Simulation summary

formula, symmetry, system, method, remark, result
IrPtGe2, P21/m, "(001) surface, 12.4 Å film", HSE06, -, theoretical energy band gap 0.00 eV
monoclinic yttrium tin telluride Y2SnTe4, C2/m, "(001) facet, 13.5 Å film", HSE06, -, ionization potential (IP) 5.39 eV
CaMgF4, C2/c, "neutral Ca vacancy, 24-atom cell, from the pure elements", HSE06, doubtful: it includes the strain energy of another functional's geometry, defect formation energy 14.96 eV
A15 IrNb3, -, "substitutional Zr impurity at the Ir site (Zr_Ir), 1 in 8", r²SCAN, -, density of states within about 0.4 eV of the Fermi energy 0.744 states/eV per atom